Compound  Space group  Case  Functional  Remark  Result
orthorhombic Pb2MgS3  Immm, orthorhombic  -  DFT (PBEsol)  without LO-TO splitting  highest zone-center phonon frequency 248 cm⁻¹
monoclinic PtMo2HfS8  C2/m, monoclinic  -  SevenNet-0 (machine-learned potential)  -  volume 19.6 Å³ per atom
tetragonal GaMg2AgTe4  I-42m, tetragonal  -  DFT (r2SCAN)  doubtful  mean lattice thermal conductivity at 300 K 2.848 W/(m K); lattice thermal conductivity along the c axis at 300 K 2.831 W/(m K)
TeSe2  C2  -0.8% uniaxial strain along [010]  rVV10  doubtful: it relaxed to a cell whose proportions differ from the given one's by over 8%  volume 29.2 Å³ per atom
orthorhombic Hf2N2Se  Immm, orthorhombic  -  PET-MAD-S 1.6 (machine-learned potential)  without LO-TO splitting  highest zone-center phonon frequency 663 cm⁻¹
BaAuAgSnGe  C2  -  hybrid DFT (HSE06)  doubtful: the cell and its end members may not have kept one structure  energy of mixing from BaAuAgGe2 and BaAuAgSn2 in the I-4m2 structure 8.174 meV/atom
monoclinic CdSbO2I  P21/m, monoclinic  -  PBEsol+SOC  -  calculated smallest direct gap 1.824 eV
hexagonal ScHfB4  P6/mmm, hexagonal  -  DFT (PBEsol)  -  density of states within about 0.2 eV of the Fermi level 0.220 states/eV per atom; shear modulus (Hill average) 229.2 GPa; Young's modulus (Hill average) 515.0 GPa; elastic constant C11 572.5 GPa; elastic constant C12 53.95 GPa; elastic constant C13 99.28 GPa
monoclinic SnCdLi2Se2Te2  C2, monoclinic  -  DFT (r2SCAN)  without LO-TO splitting  highest zone-center phonon frequency 346 cm⁻¹
tetragonal ZrKCs2OBr5  I4mm, tetragonal  -  hybrid DFT (HSE06)  -  density 3.717 g/cm³; mean distance to the nearest neighbour 2.770 Å; lattice constant a 8.300 Å; lattice constant c 10.53 Å; mean distance from the Br site to its first shell of neighbours 2.753 Å
BaMg2In2  I4/mmm  on the lattice of BaMg2Au2  PET-MAD-S 1.6 (machine-learned potential)  -  lowest optical phonon at the zone centre (negative if imaginary) 87.03 cm⁻¹
trigonal NbTi3Hf2N6  P-3m1, trigonal  -  BEEF-vdW  -  formation energy -1.53 eV per atom
monoclinic ordered Hf0.75Ti0.25Se2  C2/m, monoclinic  -  DFT (PBEsol)  -  shear modulus (Hill average) 40.99 GPa; Young's modulus (Hill average) 100.3 GPa; Poisson's ratio (Hill average) 0.223; longitudinal speed of sound in a polycrystal 3.998 km/s; transverse speed of sound in a polycrystal 2.387 km/s; elastic Debye temperature 275.1 K
Al6N4PAs  P3m1  on the lattice of Ga6N4PAs  hybrid DFT (HSE06)  -  calculated band gap 0.00 eV
tetragonal Mn5SbTe2  I4/mmm, tetragonal  -  SOGGA  doubtful: it includes the strain energy of another functional's geometry  formation energy 0.02 eV per atom
tetragonal AlHg2AgS4  I-42m, tetragonal  -  DFT (r2SCAN)  -  lattice constant a 5.836 Å; lattice constant c 11.06 Å; density 5.858 g/cm³; mean distance to the nearest neighbour 2.377 Å